1. MgMo2O2(PO4)2 (P1): r2SCAN+U largest atomic moment 1.46 μB, magnetisation 0.00 T, lead of parallel spins over the best other order -1 meV per magnetic atom
2. CeRu2Si2 (I4/mmm): DFT (r2SCAN) largest atomic moment 0.83 μB, magnetisation 0.13 T, size of the spin polarisation at Fermi level 34 %, lead of parallel spins over the best other order 17 meV per magnetic atom
3. GdHI2 (P63/mmc): r2SCAN+rVV10 largest atomic moment 6.89 μB, magnetisation 0.00 T, lead of parallel spins over the best other order -2 meV per magnetic atom
4. intermetallic Ni3Ir2 (C2/m): DFT (r2SCAN) (remark: the magnetic order is undecided) largest atomic moment 0.38 μB, magnetisation 0.17 T, size of the spin polarisation at Fermi level 6 %, lead of parallel spins over the best other order 2 meV per magnetic atom
5. potassium gadolinium double molybdate (KGdMo2O8) (P-1): r2SCAN+U (remark: the magnetic order is undecided) largest atomic moment 6.87 μB, magnetisation 0.00 T, lead of parallel spins over the best other order 0.0 meV per magnetic atom
6. K2NaFeO3 (potassium sodium iron oxide) (Cmme): DFT (r2SCAN) largest atomic moment 3.51 μB, magnetisation 0.00 T, lead of parallel spins over the best other order -234 meV per magnetic atom
7. Sr7Cu16CoO24 (strontium copper cobalt oxide) (P1): r2SCAN+U (remark: the magnetic order is undecided) largest atomic moment 2.57 μB, magnetisation 0.06 T
8. Ca12RuV7O32 (P1): DFT (r2SCAN) (remark: the magnetic order is undecided) largest atomic moment 0.46 μB, magnetisation 0.02 T, lead of parallel spins over the best other order 0.0 meV per magnetic atom